Simulation summary

| crystal | case | method | remark | formation energy (charge 0) [eV] |
|---|---|---|---|---|
| near-interface In_Al in an a-Al2O3/a-In3GaZn2O8 stack | 1.1 Å into the amorphous Al2O3 from interface 2, at a site bonded to 4 O, Fermi level at the VBM of amorphous In3GaZn2O8, against tetragonal In and fcc Al | HISS | one site in one model; a hybrid's energy for a metal is a doubtful reference; not checked against measurements | 3.84 |